| Crystal | Space group | Method | net magnetic moment μ [μB/atom] |
|---|---|---|---|
| RbZrF$_5$ | P$\bar{1}$, No. 2 | PBE0 | 0.00 |
| NaCaGaNF | P4/nmm, No. 129 | r2SCAN | 0.00 |
| Pd$_7$AuGe | Imm2, No. 44 | r2SCAN | 0.00 |
| SrScHf$_4$Pt$_4$Cu$_2$Sn$_5$Sb | P3m1, No. 156 | r2SCAN | 0.00 |
| C40 TiSi$_2$ | P6$_2$22, No. 180 | r2SCAN | 0.00 |
| orthorhombic Sr$_2$Si | - | r2SCAN | 0.00 |
| Cs6Sn2O7 | P21/c | r2SCAN | 0.00 |
| Hf4InGaC2 | R3m | r2SCAN | 0.00 |